DFT results

* KBrF4 (I4/mcm, #140), neutral vacant fluorine site, 24-atom simulation cell: DFT-PBEsol net μ_spin per cell 1 Bohr magnetons, maximum local spin moment 0.331 Bohr magnetons
* Cd2HgS2Se (Imm2), P substituting for Se, 1 in 5: DFT-r2SCAN (remark: doubtful: the moment doesn't fit the electron count, so bands are partly filled on this k-mesh) net μ_spin per cell 0.853 Bohr magnetons, maximum local spin moment 0.185 Bohr magnetons
* Cu2CaO3 (Pmmn, #59), cobalt on the calcium site, substituted fraction x = 1/8: r²SCAN+rVV10 (remark: doubtful) net μ_spin per cell 1.658 Bohr magnetons
* BiTaNa2O6 (R3, #146), germanium on the bismuth site, substituted fraction x = 1/4: DFT-PBEsol (remark: doubtful) net μ_spin per cell 0.333 Bohr magnetons, maximum local spin moment 0.034 Bohr magnetons
* AlCuSTe (Cc, #9), bismuth on the tellurium site, substituted fraction x = 1/8: LDA+U (remark: doubtful: the moment doesn't fit the electron count, so bands are partly filled on this k-mesh) net μ_spin per cell 0.865 Bohr magnetons, maximum local spin moment 0.214 Bohr magnetons
* GaNbO4 (C2/m), Zn substituting for Ga, 25% Zn: HLE16 net μ_spin per cell 1.003 Bohr magnetons, maximum local spin moment 0.673 Bohr magnetons
* Sn3Zr2S7Se3 (P1, #1), niobium on the zirconium site (next to 6 S), substituted fraction x = 1/4: r²SCAN+D3(BJ)-ATM net μ_spin per cell 1 Bohr magnetons, maximum local spin moment 0.466 Bohr magnetons
* NiO (R-3m, #166), niobium on the nickel site, substituted fraction x = 1/26: AM05 (remark: doubtful: the moment doesn't fit the electron count, so bands are partly filled on this k-mesh) net μ_spin per cell 1.691 Bohr magnetons, maximum local spin moment 1.211 Bohr magnetons
* LiBr (P4_2/mnm, #136), sulfur on the bromine site, substituted fraction x = 1/16: PBEsol+SOC net μ_spin per cell 0.997 Bohr magnetons, maximum local spin moment 0.483 Bohr magnetons, maximum absolute local orbital moment 0.028 Bohr magnetons
* Zn2CdMgO4 (Pmm2, #25), neutral vacant magnesium site, 32-atom simulation cell: vdW-DF-cx net μ_spin per cell 1.999 Bohr magnetons, maximum local spin moment 0.346 Bohr magnetons
* β-Lu2Si2O7, lithium on the silicon site, substituted fraction x = 1/6: r²SCAN+D3(BJ) net μ_spin per cell 3 Bohr magnetons, maximum local spin moment 0.717 Bohr magnetons
* VWTa2S8 (P-6m2, #187), bismuth on the tantalum site, substituted fraction x = 1/6: HISS (remark: doubtful) net μ_spin per cell 6.979 Bohr magnetons